First-principles data

Crystal; Symmetry; Case; Functional; E − E(Cm ordering) [meV per atom]
In5NP3As; Cc, #9; Cc atomic arrangement with 47% mixed pairs; GFN1-xTB (tight binding); -0.303